{"formula": "amorphous form of InGaZnO4", "case": "In atom (bonded to 6 O; 3.42 Å from the defect) at an O vacancy holding two H (charge 0; as two H on metals; the missing O was bonded to 2 In and 1 Zn; nearest metals In at 2.0 Å, In at 2.4 Å, Zn at 3.2 Å, Ga at 3.3 Å and Ga at 3.6 Å)", "xc": "r²SCAN", "remark": "such values missed their lab check, which had only other elements; a learned potential made the glass; the sign means little, as η is near 1", "¹¹⁵In quadrupole coupling C_Q (eQV_zz/h) [MHz]": -250, "EFG asymmetry parameter η": 0.98}